We ran r²SCAN ΔSCF on r²SCAN+rVV10 geometries on a surface Mo atom (bonded to O and 10 Mo, and to Cl of the adsorbate; 1.1 Å below the adsorbate-free surface's top heavy atom; one of 2 alike) beside adsorbed atomic Cl on Mo(110), with half a layer of O in threefold hollows (2×1) (coverage 0.89 per nm²) and found that its Mo 3d5/2 core-electron binding energy (CEBE) from E_F on a scale anchored to one measured line is 228.09 eV, its Mo 3d5/2 CLS relative to the substrate component is 0.19 eV, its Mo 3d5/2 XPS shift due to initial-state effects, measured from the substrate's own peak is 0.34 eV and its final-state relaxation term in BE(Mo 3d5/2) − BE(substrate Mo 3d5/2) is -0.15 eV.